First-principles data

Q: What does DFT (PBEsol) give for TiNiAl4 (P2/c)?
A: The density of states within about 0.4 eV of the Fermi energy is 0.617 states/eV per atom and the ΔE relative to the F222 configuration is -76.47 meV atom⁻¹.